Computed values

initially bare Si(100), with buckled dimers (p(2×2)), after adding 13.5 F per nm², one impact of a neutral 25 eV H atom, incident along the normal, on a line that passes 0.72 Å from F 1.0 Å above the top and 1.81 Å from Si 0.2 Å below the top, slab at 0 K, at the moment of the greatest force on the projectile by r2SCAN+rVV10 on r2SCAN geometries (remark: not checked against measurements; one trajectory, not a mean) → potential energy referenced to the undisturbed surface and a distant projectile 14.79 eV